DFT results

Task: estimate the B3LYP-D4/C-PCM with no outer waters result for [Ca(H2SiO4)(H2O)6](aq) (capped octahedral, singlet, ligand bound by 1 O, protonated at O ×2; ligand, in any protonation state: silicate).
Answer: bond length from Ca to the ligand's O 2.306 Å, shortest bond length from Ca to water 2.409 Å and longest bond length from Ca to water 2.610 Å